DFT results

Formula & Case & Method & Remark & Impurity segregation energy with respect to the substitutional position in bulk W (negative = attractive) [eV] \\
\hline
zinc at the Σ5 (310)[001] symmetric tilt grain boundary in bcc tungsten & solute on the W site 2.1 Å away from the interface plane, boundary area of 0.79 nm² per solute atom & DFT (r2SCAN) & this method missed its lab check & -0.26 \\